Calculated properties

Crystal & Space group & Case & Functional & Remark & Result \\
\hline
tetragonal ordered Ga0.5Al0.5P & P-4m2 & neutral vacant phosphorus site, 32-atom supercell, referenced to the pure elements & PBE+D3 & doubtful: it includes the strain energy of another functional's geometry & E_form 4.1 eV \\
PbHfO3 & Pnma & (001) surface, 11.6 Å film & LDA & doubtful: it includes the strain energy of another functional's geometry & specific surface energy 1.5 J/m² \\